{"formula": "ErBi2O4Br", "sg": "P4/mmm", "xc": "r2SCAN", "remark": "4f levels left out", "bandgap pressure coefficient αP [meV/GPa]": -35.9, "calculated volume deformation potential of the band gap aV [eV]": 2.44, "calculated dE_g^dir/d ln V [eV]": 1.63, "bulk modulus B [GPa]": 68.1}
{"formula": "Co2Zn", "sg": "I4/mmm", "xc": "r2SCAN", "atomic volume [Å^3/atom]": 11.6}
{"formula": "Ge3Te4", "sg": "C2/m", "xc": "r²SCAN+rVV10", "plasma frequency [eV]": 3.41, "square root of the mean-square Fermi velocity [×10⁵ m/s]": 6.00, "electrical resistivity times electron MFP [×10⁻¹⁶ Ω m²]": 26.4, "lowest plasma frequency ωp [eV]": 3.26, "maximum plasma energy ħω_p [eV]": 3.61, "ρ × λ (best axis) [×10⁻¹⁶ Ω m²]": 23.7}
{"formula": "RhFeCa2O6", "sg": "P21/c", "xc": "r²SCAN+U", "first-neighbor distance r(Rh–O) [Å]": 1.93, "first-neighbor distance r(Fe–O) [Å]": 1.97, "first-neighbor distance r(Ca–O) [Å]": 2.32}
{"formula": "MnFe2Sb2P6O24", "sg": "R-3", "xc": "r²SCAN+U", "B0 [GPa]": 73}
{"formula": "PtNi3Tl2S6", "sg": "P-3m1", "xc": "r2SCAN", "average Bader charge of Tl [e]": 0.58, "average Bader charge of Ni [e]": 0.52, "average Bader charge of Pt [e]": 0.52, "average Bader charge of S [e]": -0.54}
{"formula": "LaMg3Pd", "sg": "P21/m", "xc": "r2SCAN", "Vzz(La) [×10²¹ V/m²]": 4.51, "EFG asymmetry parameter η at the La site": 0.93, "magnitude of e²qQ/h at the La site [MHz]": 22.5, "frequency of the uppermost La NQR line [MHz]": 4.36, "Vzz(Pd) [×10²¹ V/m²]": 10.6, "EFG asymmetry parameter η at the Pd site": 0.53}
{"formula": "Mn5V4Si", "sg": "P4/mmm", "xc": "r2SCAN", "N_3d(EF) of V in states/(eV·V atom)": 0.30, "N_3d(EF) of Mn in states/(eV·Mn atom)": 0.32, "N_3p(EF) of Si in states/(eV·Si atom)": 0.18}